Computed values

The reaction HfCl4 → HfCl3* + Cl* at a full inhibitor layer of FC6H4NH2 (bound by FC6H4NH2 + OH* → C6H5NF* + H2O; 3.3 per nm²), less one molecule per cell, on amorphous HfO2 with 6.7×10¹⁴ OH/cm² (surface cell area 1.19 nm²) was studied in r²SCAN+rVV10 (remark: one patch of a glass that a learned potential made), where its q_Bader of the reacting O atom at the transition state equals -1.38 e and its q_Bader of the reacting Cl atom at the transition state equals -0.69 e.